DFT results

## WO3 (tungsten oxide) in P2_1/c, #14, gold-for-tungsten substitution
r²SCAN results
QTAIM charge of the Au atom with the defect in the 0 charge state: 1.40 e
QTAIM charge of the Au atom with the defect in the -1 charge state: 1.92 e
QTAIM charge of the Au atom with the defect in the -3 charge state: 1.50 e

## ordered Hf0.5Zr0.5O2 in P2_1, #4, interstitial gold atom, atomically ordered alloy
r²SCAN results
remark: the guest may have taken a host atom's site; this charge state isn't settled
QTAIM charge of the Au atom with the defect in the -2 charge state: -0.77 e